Simulation summary

[HSE06-D3(BJ)//r2SCAN+rVV10] amorphous SiO₂ surface bearing 4.1 OH groups per nm², reaction O-H* + HfCl4 → O-HfCl3* + HCl at a full inhibitor layer of dichlorodimethylsilane (bound by SiMe2Cl2 + H* → SiC2H6Cl* + HCl; 2.8 per nm²), less one molecule per cell,, supercell area of 1.45 nm² (remark: not checked against measurements; one patch of a glass that a learned potential made; the slab has a lower form): apparent barrier (transition state vs. separated reactants) = -0.26 eV, activation energy from the adsorbed state = 0.77 eV, ΔE_TS, inhibited minus uninhibited surface, each at its best site = 0.48 eV, ΔE_rxn (separated reactants → adsorbed products) = -0.43 eV, energy of the separated products relative to the separated reactants = -0.34 eV
[ωB97M-V//r2SCAN+rVV10] amorphous Al₂O₃ surface bearing 7.2 OH groups per nm², reaction MoOF4 → MoOF3* + F* (with one of the surface's OH pulled off it and onto the Mo), supercell area of 1.11 nm² (remark: r2SCAN+rVV10 missed its lab check on barriers; one patch of a glass that a learned potential made; the slab has a lower form): apparent barrier (transition state vs. separated reactants) = -0.49 eV